First-principles data

H-saturated Ge(100)-2×1 (two H per dimer, one on each Ge), band of the rock of CH3 bonded to N (mixed with the rock of CH3 bonded to C; rock of CH2 bonded to C and N; the higher in wavenumber of 2 such; one mode per cell) at the reacting site after the step Ge-H* + Hf(NEtMe)4 → Ge-NEtMe* + HfH(NEtMe)3, 1.3 nm² supercell by GGA-PBEsol (remark: not checked against measurements; the product may have lower forms; rough, from few k-points) → infrared intensity (per cell, summed over both in-plane directions) 46 km/mol
zircon-type hafnium silicate, pair made of La on the Hf site and H in an interstitial position (La_Hf–H_i), charge -1, spin 1/2, about C1 symmetry, nucleus: H with 2 Si at 1.87 to 2.05 Å, 4 O at 1.91 to 2.14 Å and 1 La at 2.62 Å, part of the defect and with the most spin by PBEsol on HSE06 geometries (remark: this charge is never the stable one) → isotropic ¹H hyperfine coupling a 1070 MHz, axial ¹H hyperfine coupling b (A∥ = a + 2b) 3.97 MHz, net spin on the atom (in its Voronoi cell) 0.543 electrons
silicon (100) surface in the 2×1 reconstruction with one hydrogen atom at each end of every dimer, etch step H2O2(g) → H2O (near the surface, with no covalent bond to it) + O (on the site's neighbour Si and a further Si), with the surface's Si-Si parted (the first reaction of H2O2 near the Si-Si back bond of (*Si)2(*SiH)SiH; biaxially strained by -2%), 1.14 nm² supercell by rev-vdW-DF2//r2SCAN+rVV10 (remark: not checked against measurements; a structure isn't fully relaxed) → reaction energy (from the separated reactants to the product) -2.46 eV
hydroxylated monoclinic HfO2(-111), with 2.3 terminal OH and 2.3 bridging OH per nm², Sn atom (in C4H13N2OSn; bonded to 2 N and O, and to 2 O of the surface) of the adsorbed product of the step O-Sn(NMe2)3* + H2O → O-Sn(NMe2)2(OH)* + HNMe2 (earlier: Sn(NMe2)4 binds at O-H and loses NMe2 as HNMe2), coverage 0.76 per nm² by PBEsol ΔSCF on r2SCAN+rVV10 geometries (remark: not checked against measurements; the product may have lower forms) → core-level Sn 3d5/2 binding-energy shift (relative to Sn bonded to 4 N in gaseous Sn(NMe2)4) 0.09 eV
(101)-oriented alpha-cristobalite SiO2 with 4.9 Q3 Si-OH surface sites per nm², band of the bend of OH bonded to Si (the higher in wavenumber of 2 such; one mode per cell) at the reacting site after the step O-HfBr3* + NH3 → O-HfBr2(NH2)* + HBr (earlier: HfBr4 binds at O-H and loses Br as HBr), 1.6 nm² supercell by HSE06-D3(BJ) (remark: such values missed their lab check in r2SCAN+rVV10; the product may have lower forms) → harmonic wavenumber 1137 cm-1
OH-terminated amorphous InGaZnO4 (6.9 OH nm⁻²), band of the Al-O stretch of OH bonded to Al, Ga and In (mixed with the Ga-O stretch of O bonded to Al, Ga and In; 2 modes per cell) at the reacting site after the step O-H* + O-AlMe2* → (O)2AlMe* + CH4 (earlier: AlMe3 monomer binds at O-H and loses Me as CH4), 1.2 nm² supercell by r2SCAN+rVV10 (remark: one small patch, and a learned potential made the glass; noisy force constants; the product may have lower forms) → Cartesian force constant between the bond's two atoms (along the bond) 9.7 eV/Å², share of the named motion in the band 38 %
hydrogen transfer to the surface (SiH4* → SiH3* + H*) on tetragonal WSi2(112) with Si termination and an initial Si adatom density of 14.5 nm⁻², 1.24 nm² surface supercell by harmonic transition-state theory on r2SCAN+rVV10//rev-vdW-DF2 (remark: the same calculation in rev-vdW-DF2 missed its lab check on clean surfaces' barriers; the surface itself rearranges; the layer rearranges into a lower form than its reference; an adsorbed state may be short-lived; the search may have missed a lower arrangement of the layer) → log10 of the forward rate constant in s⁻¹ (200 °C) 6.9, log10 of the forward rate constant in s⁻¹ (300 °C) 7.6, log10 of the forward rate constant in s⁻¹ (400 °C) 8.1
cubic gallium phosphide, pair made of Cd on the Ga site and Zn on the Ga site (Cd_Ga–Zn_Ga), ground-state structure at each charge state q by DD-r2SCAN (remark: the pair may not be bound; not checked against measurements) → lowest principal value of the elastic dipole (positive if it expands the crystal) (charge -2, Fermi level at the valence band top) 4.8 eV, middle principal value of the elastic dipole (positive if it expands the crystal) (charge -2, Fermi level at the valence band top) 5.0 eV, highest principal value of the elastic dipole (positive if it expands the crystal) (charge -2, Fermi level at the valence band top) 5.3 eV